DFT results

Be2ScF7 (C2/m) by r2SCAN -> E_f -3.76 eV per atom
NiCo3O4 (Pmn21) by r2SCAN+U -> E_f -1.15 eV per atom
Li2BeSi5N8 (P1) by r2SCAN -> E_f -1.28 eV per atom
ScTiCu4 (F-43m) by r2SCAN -> E_f -0.10 eV per atom
NaCu3I4 (P-43m) by r2SCAN+rVV10 -> E_f -0.42 eV per atom
K2CrP2 (Ibam) by r2SCAN -> E_f -0.50 eV per atom
ThFe4P2 (P42/mnm) by r2SCAN -> E_f -0.59 eV per atom
CuGaTe2 (Pna21) by r2SCAN -> E_f -0.34 eV per atom; vs experiment: CuGaTe2 (I-42d): formation enthalpy -168.2 kJ/mol, or -0.4358 eV/atom
Ca2IrC2 (Pnma) by r2SCAN -> E_f -0.17 eV per atom
Pt3B (P63/mcm) by r2SCAN -> E_f -0.22 eV per atom
Tl2NiMnO6 (R-3) by r2SCAN+U -> E_f -1.22 eV per atom
V2CoB2H (P4/mbm) by r2SCAN -> E_f -0.56 eV per atom